Calculated properties

Within r2SCAN with HSE06 band edges, ZrO₂ with a crystalline HfNbN₂ metal gate, with 2 O/nm² at the interface (remark: a learned potential made the glass; doubtful) is found to have a p-type barrier height of 3.917 eV.
Within r2SCAN+rVV10, the SnO monolayer/Cr (110) interface is found to have an unrelaxed work of adhesion of 1.819 J m⁻², a sheet-to-surface distance of 2.451 Å, a contact work function of 5.022 eV and a shift of the vacuum level caused by the 2D overlayer of -1.138 eV.
Within r2SCAN+rVV10, Cu (100)/CaMgC₂O₆ (101̄4) (remark: this method failed a lab check: work of separation) is found to have a work of separation of 0.59 J m⁻².
Within r2SCAN+rVV10, ZrSi₂ (010)/SrRuO₃ (010) is found to have a work of separation of 4.45 J m⁻², a minimum atom–atom distance between film and substrate of 1.98 Å and a Φ(film) − Φ(substrate) of -0.60 eV.
Ni (111) on top of graphite-structured C (0001) was studied in r2SCAN+rVV10, where its separation between the metal and substrate slabs equals 3.13 Å.
Within r2SCAN+rVV10, Mo₂GaC (0001)/GeAsSe (001) (remark: this method failed a lab check: work of separation) is found to have a work of separation of 2.12 J m⁻².
Within r2SCAN+rVV10 with HSE06 band edges, the GeSe/ZrNI vdW heterojunction (remark: this method failed a lab check: barrier for holes) is found to have a valence band step from the top layer to the bottom layer of -0.414 eV.
Within dielectric-dependent PBE0, MgO₀.₈₆N₀.₁ on WS₂ monolayer (remark: a learned potential made the glass; this method failed its lab check) is found to have a computed insulator band gap of 4.185 eV.
Within r2SCAN+rVV10 with HSE06 band edges, InGaO₃ (0001) on top of CsS (011) is found to have a valence band step from the substrate to the film of -2.66 eV and a conduction band step from the substrate to the film of -2.07 eV.
Within a dielectric-dependent hybrid with spin–orbit coupling, the LaScO₃/KₓNa₁₋ₓNbO₃ (x = 0.5) heterojunction grown on NdScO₃(001) is found to have a valence band step from the second layer to the first layer of -0.191 eV, a computed band gap of the first layer of 6.184 eV and a computed band gap of the second layer of 2.911 eV.
Within r2SCAN with HSE06 band edges, the ErPt₃/AlN (0001) metal-semiconductor junction (remark: this method failed its lab check; 4f levels left out) is found to have an n-type barrier height of 3.13 eV and a p-type barrier height of 2.48 eV.
MnTe (101̄2) on top of CsO (011) was studied in r2SCAN+rVV10 with HSE06 band edges, where its valence band step from the substrate to the film equals -0.09 eV and its conduction band step from the substrate to the film equals -2.25 eV.